r2SCAN meta-GGA predicts that hexagonal Ba<sub>3</sub>BPO<sub>7</sub> (P6<sub>3</sub>mc, hexagonal) (-0.75% uniaxial strain along [0001]) has an energy difference ΔE with respect to the unstrained lattice of 0.419 meV/atom and a longitudinal stress in uniaxial tension (+) or compression (−) of -0.874 GPa.
PET-OMAD-S (machine-learned potential) gives orthorhombic In<sub>4</sub>Se<sub>3</sub> (tetraindium triselenide) (Pnnm, orthorhombic) (+1.2% biaxial strain in the (001) plane) a cell volume per atom of 27.4 A^3/atom.
PET-MAD-S 1.6 (machine-learned potential) predicts that BiTe (Fm-3m) (remark: doubtful: it includes the strain energy of another functional's geometry) has an energy per atom referenced to the P-3m1 structure of 153.8 meV/atom.
DFT (PBE) predicts that tetragonal calcium hafnium aluminum carbide (Ca<sub>3</sub>Hf<sub>3</sub>Al<sub>2</sub>C<sub>2</sub>) (P-4m2, tetragonal) has a density of 5.927 g/cm^3, an average nearest-neighbor distance of 2.494 angstrom, an a-axis length of 4.657 angstrom, a unit-cell parameter c of 9.477 angstrom and an average first-shell bond length around the Ca site of 2.914 angstrom.